RbKNaRhH6 (space group P3m1) | PBEsol | vt (polycrystal) 1.903 km/s | θD^el 244.3 K
orthorhombic MgCd₄S₅ (space group Imm2) | PET-OMat-S (machine-learned potential) | V/N 25.5 Å^3/atom
monoclinic Li₂SiS₃ (space group Cc) | PBEsol | V/N 19.1 Å^3/atom
orthorhombic CsRbPdCl₄ (space group Pmmm) | r2SCAN+SOC | formation energy -1.64 eV per atom
rhombohedral K₃ScCl₆ (space group R3̄) | PBEsol | V/N 29.8 Å^3/atom
tetragonal Ta₂NbGa₂ (space group P4/mbm), on the lattice of Ta2NbSi2 | PBEsol | lowest zone-centre optic mode frequency (negative when imaginary) 88.69 cm-1
rhombohedral KAg₂Cu₃P₂ (space group R3̄m) | PET-OMAD-S (machine-learned potential) | bulk modulus B 30 GPa
BaCu2InS4 (space group I222) | r2SCAN | mass per unit volume 4.725 g cm⁻³ | average nearest-neighbor distance 2.498 Å | a 6.538 Å | cell parameter along the b axis 6.544 Å | cell parameter along the c axis 8.337 Å | mean distance between the copper site and the 2 closest atoms 2.399 Å
rhombohedral Sc₂SbSe (space group R3m), on the lattice of Sc2SbTe | PBEsol | density of states within about 0.2 eV of the Fermi energy 0.725 states/eV per atom | ⟨vF⟩ 2.632 10⁵ m/s | direction-averaged ωp 2.679 eV | in-plane Drude plasma frequency 3.025 eV | c-axis Drude plasma frequency 1.797 eV | mean ρ0 × λ over crystal directions 19.77 10⁻¹⁶ Ω m²
rhombohedral Hg₄STe₃ (space group R3m) | PET-OMat-S (machine-learned potential) | elastic stiffness c44 12.36 GPa | Voigt-Reuss-Hill Poisson ratio ν_VRH 0.330 | polycrystalline longitudinal elastic wave velocity vl 2.695 km/s | vt (polycrystal) 1.357 km/s | θD^el 139.3 K
cubic La₂ZnSi (space group Fm3̄m), on the lattice of La2AgSi | PBEsol | intrinsic resistivity at 300 K 46.7 μΩ cm
rhombohedral RbYSeTe (space group R3m) | PET-MAD-S 1.6 (machine-learned potential) (remark: without LO-TO splitting) | maximum zone-center phonon frequency (no LO-TO splitting) 197 cm-1
tetragonal V₈SiGe₃ (space group P422), on the lattice of Mo8SiGe3 | r2SCAN (remark: without LO-TO splitting) | maximum zone-center phonon frequency (no LO-TO splitting) 389 cm-1
trigonal Re₃SnS₆Se₂ (space group P3m1) | HISS+SOC | density of states within about 0.4 eV of the Fermi energy 0.314 states/eV per atom
rhombohedral Mg₂AuN (space group R3̄m) | PET-OMat-S (machine-learned potential) | elastic stiffness c44 26.33 GPa | Voigt-Reuss-Hill Poisson ratio ν_VRH 0.299 | polycrystalline longitudinal elastic wave velocity vl 4.276 km/s | vt (polycrystal) 2.289 km/s | θD^el 309.3 K
cubic HfRh₂Zn (space group Fm3̄m), on the lattice of HfAu2Zn | rVV10 | density of states within about 0.2 eV of the Fermi energy 0.433 states/eV per atom | ⟨vF⟩ 3.515 10⁵ m/s